Computed values

Calculations on Pb<sub>3</sub>SnSe<sub>2</sub>Te<sub>2</sub> in I4/mmm with SevenNet-l3i5 (machine-learned potential) yield a frequency of the highest optical mode at Γ in the computed cell of 107.5 cm⁻¹.